Computed values

chalcopyrite ZnGeSb2, 300 K
functional: r2SCAN+rVV10
upper cut-off frequency enclosing 50% of the integrated spectral thermal conductivity κ(ω) for 100 nm grains: 56 1/cm
upper cut-off frequency enclosing 90% of the integrated spectral thermal conductivity κ(ω) for 100 nm grains: 109 1/cm